Calculated properties

[HSE06] monoclinic ZrO2 (P2_1/c), Ag_Zr, charge 0, spin 1/2, about C1 symmetry, nucleus: O with 1 Ag at 1.98 Å and 2 Zr at 2.10 to 2.15 Å, 2.77 Å from the atom with the most spin (remark: a lower, rearranged state exists): ¹⁷O A_iso = -6.55 MHz, electron–nuclear dipolar coupling constant T for ¹⁷O (A∥ = A_iso + 2T) = -3.85 MHz, quadrupolar coupling constant χ of oxygen-17 = -7.07 MHz, EFG asymmetry (V_xx − V_yy)/V_zz = 0.37, ∫(ρ↑ − ρ↓) dV over the atom's Voronoi cell = 0.021 electrons, PAW-sphere s spin population of the atom = 0.001 electrons
[r²SCAN on HSE06 geometries] alpha-quartz SiO2 (P3221), Ge on Si's site next to S on O's site, charge -1, spin 1/2, about C1 symmetry, nucleus: O with 1 Si at 1.59 Å and 1 Ge at 1.81 Å, 1.81 Å from the atom with the most spin (remark: a lower, rearranged state exists; in a test radical the isotropic part was over 25% off the all-electron value): ¹⁷O A_iso = -37.3 MHz, electron–nuclear dipolar coupling constant T for ¹⁷O (A∥ = A_iso + 2T) = -4.88 MHz
[DD-PBE0 on HSE06 geometries] α-Al2O3 (R-3c), Ge_Al-Zr_Al pair, charge +1, spin 1/2, about C3 symmetry, nucleus: O with 2 Al at 1.82 to 1.83 Å and 1 Zr at 2.08 Å, 2.34 Å from the atom with the most spin, mean of 3 alike (remark: this charge is never the stable one): ¹⁷O A_iso = -76.7 MHz, electron–nuclear dipolar coupling constant T for ¹⁷O (A∥ = A_iso + 2T) = -19.7 MHz, ∫(ρ↑ − ρ↓) dV over the atom's Voronoi cell = 0.121 electrons
[DD-PBE0 on HSE06 geometries] m-HfO2, Nb_Hf-Vac_O pair, charge -2, spin 1/2, on the O site with 4 Hf at a mean 2.20 Å, about C1 symmetry, nucleus: O with 3 Hf at 2.12 to 2.15 Å and 1 Nb at 2.26 Å, 2.26 Å from the atom with the most spin: ¹⁷O A_iso = -2.00 MHz, electron–nuclear dipolar coupling constant T for ¹⁷O (A∥ = A_iso + 2T) = -3.85 MHz, quadrupolar coupling constant χ of oxygen-17 = -0.75 MHz, ∫(ρ↑ − ρ↓) dV over the atom's Voronoi cell = 0.045 electrons
[HSE06] zincite (ZnO), Ag_Zn-Mg_Zn pair, charge 0, spin 1/2, about C1 symmetry, nucleus: O with 4 Zn at 1.98 to 2.00 Å, 3.05 Å from the atom with the most spin: ¹⁷O A_iso = -4.21 MHz, electron–nuclear dipolar coupling constant T for ¹⁷O (A∥ = A_iso + 2T) = -2.02 MHz, quadrupolar coupling constant χ of oxygen-17 = 0.60 MHz, EFG asymmetry (V_xx − V_yy)/V_zz = 0.16, ∫(ρ↑ − ρ↓) dV over the atom's Voronoi cell = 0.011 electrons, PAW-sphere s spin population of the atom = 0.001 electrons
[HSE06] B1 MgO, N_O-N_O pair, charge +1, spin 1/2, about D2h symmetry, nucleus: O with 6 Mg at 2.06 to 2.15 Å, 3.35 Å from the atom with the most spin, mean of 8 alike (remark: this charge is never the stable one): ¹⁷O A_iso = -0.68 MHz, electron–nuclear dipolar coupling constant T for ¹⁷O (A∥ = A_iso + 2T) = -0.56 MHz, quadrupolar coupling constant χ of oxygen-17 = -0.69 MHz, EFG asymmetry (V_xx − V_yy)/V_zz = 0.58, ∫(ρ↑ − ρ↓) dV over the atom's Voronoi cell = 0.002 electrons, N_p↑ − N_p↓ in the atom's PAW sphere = 0.002 electrons
[PBEsol on HSE06 geometries] ordered Hf0.5Zr0.5O2 (Pc), W_Hf, polar orthorhombic phase, Hf and Zr in alternate (001) planes, charge +1, spin 1/2, about C1 symmetry, nucleus: O with 1 W at 2.00 Å, 2 Zr at 2.16 to 2.27 Å and 1 Hf at 2.37 Å, 2.0 Å from the atom with the most spin: ¹⁷O A_iso = 2.03 MHz, electron–nuclear dipolar coupling constant T for ¹⁷O (A∥ = A_iso + 2T) = -3.87 MHz, quadrupolar coupling constant χ of oxygen-17 = -2.48 MHz, ∫(ρ↑ − ρ↓) dV over the atom's Voronoi cell = 0.029 electrons
[HSE06] hexagonal La2O3 (P-3m1), Ge on La's site next to Ge on La's site, charge -1, spin 1/2, about C1 symmetry, nucleus: O with 1 Ge at 1.78 Å and 2 La at 2.42 to 2.59 Å, 1.78 Å from the atom with the most spin (remark: this charge is never the stable one): ¹⁷O A_iso = -43.3 MHz, electron–nuclear dipolar coupling constant T for ¹⁷O (A∥ = A_iso + 2T) = -18.3 MHz, quadrupolar coupling constant χ of oxygen-17 = -5.38 MHz, EFG asymmetry (V_xx − V_yy)/V_zz = 0.20, ∫(ρ↑ − ρ↓) dV over the atom's Voronoi cell = 0.106 electrons, PAW-sphere s spin population of the atom = 0.006 electrons
[DD-PBE0 on HSE06 geometries] bixbyite In2O3, N_O-Zn_In pair, charge -1, spin 1/2, on the In site with 6 O at a mean 2.19 Å, about C1 symmetry, nucleus: O with 1 Zn at 2.07 Å and 3 In at 2.18 to 2.24 Å, 2.92 Å from the atom with the most spin: ¹⁷O A_iso = -9.73 MHz, electron–nuclear dipolar coupling constant T for ¹⁷O (A∥ = A_iso + 2T) = -4.86 MHz, quadrupolar coupling constant χ of oxygen-17 = 1.74 MHz, ∫(ρ↑ − ρ↓) dV over the atom's Voronoi cell = 0.025 electrons
[PBEsol on HSE06 geometries] rutile TiO2, Pt_Ti, charge +2, spin 1, about C1 symmetry, nucleus: O with 1 Pt at 1.91 Å and 2 Ti at 2.14 to 2.16 Å, with the most spin, mean of 2 alike: ¹⁷O A_iso = -7.93 MHz, electron–nuclear dipolar coupling constant T for ¹⁷O (A∥ = A_iso + 2T) = -29.4 MHz, quadrupolar coupling constant χ of oxygen-17 = 5.92 MHz, ∫(ρ↑ − ρ↓) dV over the atom's Voronoi cell = 0.382 electrons
[PBEsol on HSE06 geometries] zircon-type ZrSiO4, Vac_O-H_i pair, charge -2, spin 1/2, about C1 symmetry, nucleus: O with 1 Si at 1.62 Å and 2 Zr at 2.10 to 2.29 Å, 2.29 Å from the atom with the most spin: ¹⁷O A_iso = -2.88 MHz, electron–nuclear dipolar coupling constant T for ¹⁷O (A∥ = A_iso + 2T) = -3.16 MHz, quadrupolar coupling constant χ of oxygen-17 = -2.82 MHz, ∫(ρ↑ − ρ↓) dV over the atom's Voronoi cell = 0.033 electrons
[HSE06] tetragonal SrTiO3, Mg_Ti-H_i pair, charge 0, spin 1/2, about C1 symmetry, nucleus: O with 1 Ti at 2.02 Å, 1 Mg at 2.05 Å and 3 Sr at 2.77 to 2.81 Å, with the most spin (remark: this charge is never the stable one; some of the distortion may be the host's own): ¹⁷O A_iso = -38.8 MHz, electron–nuclear dipolar coupling constant T for ¹⁷O (A∥ = A_iso + 2T) = -112 MHz, quadrupolar coupling constant χ of oxygen-17 = -13.8 MHz, EFG asymmetry (V_xx − V_yy)/V_zz = 0.11, ∫(ρ↑ − ρ↓) dV over the atom's Voronoi cell = 0.754 electrons, PAW-sphere s spin population of the atom = 0.010 electrons
[DD-PBE0 on HSE06 geometries] beta-Ga2O3, F_O-Mg_Ga pair, charge +1, spin 1/2, on the O site with 3 Ga at a mean 1.91 Å and the Ga site with 6 O at a mean 2.00 Å, about C1 symmetry, nucleus: O with 2 Ga at 1.82 Å and 1 Mg at 1.96 Å, 2.84 Å from the atom with the most spin: ¹⁷O A_iso = -6.05 MHz, electron–nuclear dipolar coupling constant T for ¹⁷O (A∥ = A_iso + 2T) = -5.26 MHz, quadrupolar coupling constant χ of oxygen-17 = 5.57 MHz, ∫(ρ↑ − ρ↓) dV over the atom's Voronoi cell = 0.028 electrons
[r²SCAN on HSE06 geometries] HfSiO4 (I41/amd), La on Hf's site next to a vacancy of O, charge 0, spin 1/2, about Cs symmetry, nucleus: O with 1 Si at 1.61 Å and 2 Hf at 2.21 to 2.25 Å, 1.61 Å from the atom with the most spin (remark: this charge is never the stable one; in a test radical the isotropic part was over 25% off the all-electron value): ¹⁷O A_iso = -61.5 MHz, electron–nuclear dipolar coupling constant T for ¹⁷O (A∥ = A_iso + 2T) = -14.5 MHz
[PBEsol on HSE06 geometries] cubic Y2O3 (Ia-3), Ge_Y-Hf_Y pair, charge -1, spin 1/2, on the Y site with 6 O at a mean 2.28 Å and the Y site with 6 O at a mean 2.28 Å, about C1 symmetry, nucleus: O with 1 Ge at 1.95 Å and 3 Y at 2.26 to 2.37 Å, 1.95 Å from the atom with the most spin: ¹⁷O A_iso = -1.98 MHz, electron–nuclear dipolar coupling constant T for ¹⁷O (A∥ = A_iso + 2T) = -6.55 MHz, quadrupolar coupling constant χ of oxygen-17 = -2.65 MHz, ∫(ρ↑ − ρ↓) dV over the atom's Voronoi cell = 0.052 electrons